First-principles data

* Ni2Al3 (P-3m1), Sn migration by the vacancy mechanism, starting from Sn on Ni's site and a vacancy of Ni, whose lowest pair has Sn moved to Al's site: DFT (r2SCAN) (remark: not checked against measurements; the host rearranges differently round the pair and the lone vacancy) solute–vacancy binding energy (positive = attractive) 1.22 eV